At the r2SCAN+rVV10 level, IrBrCl3 [Cc] shows a plasma frequency of 0.36 eV, a square root of the mean-square Fermi velocity of 0.71 ×10⁵ m/s, an electrical resistivity times electron MFP of 337 ×10⁻¹⁶ Ω m², a minimum plasma frequency of 0.29 eV, an ω_p,max of 0.43 eV and a figure of merit ρλ along the optimal transport axis of 273 ×10⁻¹⁶ Ω m².